Within r2SCAN meta-GGA, Y2Pt3GaSi4 (P-4m2) is found to have a 4d orbital population per Y atom (occupied states) of 2.2, a centre of gravity of the occupied Y 4d states with respect to the Fermi energy of -3.01 eV, a 5d orbital population per Pt atom (occupied states) of 8.9, a centre of gravity of the occupied Pt 5d states with respect to the Fermi energy of -4.75 eV, a 4s orbital population per Ga atom (occupied states) of 1.0 and a centre of gravity of the occupied Ga 4s states with respect to the Fermi energy of -7.95 eV.
Within r2SCAN meta-GGA, D03 Fe3Ge is found to have an average Bader charge of Fe of 0.11 e and an average Bader charge of Ge of -0.33 e.
CCl2F2 (Fdd2) was studied in r²SCAN+rVV10, where its calculated direct band gap equals 5.98 eV.
Within r2SCAN meta-GGA, BaPt2In5 (Immm) is found to have an optical absorption per unit volume of a small spherical particle in water between 400 and 700 nm of 19 μm²/μm³ and an optical absorption per unit volume of a small spherical particle in water between 700 and 1350 nm of 3.7 μm²/μm³.
TlCrBr2F (P4/mmm) was studied in r²SCAN+U+rVV10, where its volume equals 23.5 Å³ per atom.
Ir-193 Mossbauer data on MgRhIr2 (Imma) was studied in r2SCAN meta-GGA, where its mean IS (vs. metallic Ir) equals 0.46 mm/s.
Within r²SCAN+rVV10, NaPb2ScCl8 (P2/m) is found to have an avg. Bader vol. (Na) of 9.6 Å³, an avg. Bader vol. (Pb) of 24.1 Å³, an avg. Bader vol. (Sc) of 9.7 Å³ and an avg. Bader vol. (Cl) of 33.1 Å³.
Ra2Cu2CmNbO8 (P4/mmm) was studied in HSE06 hybrid DFT, where its calculated E_g equals 2.12 eV.
Within r²SCAN+U, MgCr2Ge4O12 (C2) is found to have a logarithmic volume derivative of the magnetic moment of 0.10 and a bulk modulus under hydrostatic loading of 116 GPa.
BaY2ZnO5 (Pnma) was studied in r2SCAN meta-GGA, where its shear modulus μ equals 67.9 GPa, its E equals 175 GPa, its Poisson's ratio (μ) equals 0.29, its mass density equals 6.14 g cm⁻³, its bulk modulus under hydrostatic loading equals 138 GPa and its Ranganathan–Ostoja-Starzewski anisotropy index equals 0.67.
CoGaSn2Te (P4/mmm) was studied in r2SCAN meta-GGA, where its ρ × λ (worst axis) equals 93.2 ×10⁻¹⁶ Ω m².
LaNiIn3 (I4mm) was studied in r2SCAN meta-GGA, where its avg. Bader vol. (La) equals 24.7 Å³, its avg. Bader vol. (Ni) equals 18.0 Å³ and its avg. Bader vol. (In) equals 25.1 Å³.